formula	symmetry	system	method	remark	mean electron mass [electron masses]
MgCdPb2O4	Pmm2	-	r²SCAN+rVV10	-	0.65
Ba2AuO2Br	R-3m	-	PBEsol	-	0.65
TeAsI	C2/m, no. 12	-	LAK	-	0.26
W$_3$S$_2$Se$_2$Te$_2$	P3m1, no. 156	at 1.5 GPa	HSE06+D3	-	0.52
AsFCl2	Cm	at 1 GPa	PBEsol+D3(BJ)	-	0.84
Sn$_3$PtS$_6$Se$_2$	C2, no. 5	-	r²SCAN	doubtful	0.44
InHgAsS	R3m, no. 160	-	HSE06	-	0.04
CuGdSTe	R$\bar{3}$m, no. 166	+1% uniaxial strain along [0001], other dimensions held	PBEsol	doubtful	7.61
C$_{13}$H$_9$BrN$_2$O$_2$Te	P2$_1$/c, no. 14	-	r²SCAN+D3(BJ)-ATM	-	3.48
ordered Mg$_{0.5}$Cd$_{0.5}$S	P3m1, no. 156	+2% biaxial strain in the (10-10) plane	GLLB-SC	-	0.24
KAgC2	P42/mmc	-	mBJ	-	0.48
TiHfSr$_2$O$_6$	I4/m, no. 87	+4.5% shear strain between [001] and [110]	HSE06	-	0.70